| Crystal | Space group | Case | Functional | Remark | Result |
|---|---|---|---|---|---|
| orthorhombic HfO₂ | Pca2₁ | La_Hf–Mg_Hf complex, charge 0, spin 1/2, about C1 symmetry, nucleus: O with 2 Hf at 2.11 to 2.17 Å and 1 Mg at 2.46 Å, with the most spin | r²SCAN on HSE06 geometries | the electron may be partly the host's own | electric quadrupole interaction constant eQV_zz/h of O-17 -12.1 MHz; integrated spin magnetization in the atom's Voronoi volume 0.714 electrons |
| cubic ZrC | Fm3̄m | vacancy-assisted Sb migration, on C's site, paired with a vacancy of C | optB86b-vdW on r²SCAN geometries | the same calculation in r2SCAN missed its lab check | diffusion activation energy at constant vacancy concentration 3.26 eV |
| (101) face of alpha-cristobalite SiO₂ carrying 4.9 hydroxyls per square nanometre as single silanols | - | Zn atom (in CH3O3Zn; bonded to 2 O, and to 2 O of the surface) of the adsorbed product of the step O-ZnMe* + O3 → O-Zn(OOOMe)* (earlier: ZnMe2 binds at O-H and loses Me as CH4), coverage 0.61 per nm² | HSE06 ΔSCF on r²SCAN+rVV10 geometries | not checked against measurements; the product may have lower forms | core-level Zn 2p3/2 binding-energy shift (relative to Zn bonded to 2 C in gaseous ZnMe2) -0.32 eV |
| NH₃* on CH₂CHCH₂-precovered Ru(0001), 2.9 CH₂CHCH₂ nm⁻² | - | 1.02 nm² cell | rev-vdW-DF2 | - | nearest surface Ru distance from adsorbate N 2.21 Å; N–H bond distance in the adsorbate 1.02 Å |